Computed values

HfZrSnN in P6̄m2, No. 187; r2SCAN-L; computed energy gap 0.00 eV